When the F_O defect in melt-quenched amorphous InGaZnO4 (quench rate: 3 K/ps) (O site, defect-free cell: d(O–Ga) = 1.88 Å, d(O–Zn) = 2.02, 2.10 Å, d(O–In) = 2.29 Å) is calculated with HSE06 (relaxed in HSE06) (remark: a learned potential made the glass; not checked against measurements; one site in one model; the ion has left its site, so it's more like an interstitial near a neutral vacancy), the (+/−) CTL below the CBM is -0.72 eV.